First-principles data

Within HSE06, orthorhombic TaW3Mo4Ru4Pt4 (Immm, #71) is found to have a computed band gap of 0.00 eV.
a tetragonal BaLa3(110) slab (P4/mmm, #123) (13.1 Å thin film) was studied in HSE06, where its computed band gap equals 0.00 eV.
a monoclinic Nb2RuTe4(110) slab (C2/m, #12) (3.5 Å thin film) was studied in r2SCAN, where its computed band gap equals 0.00 eV.
orthorhombic Ta2Ge (Pnma, #62) was studied in HSE06, where its computed band gap equals 0.00 eV. In experiments on Ta2Ge (phase not stated), the band gap is 0 eV (a metal, no gap).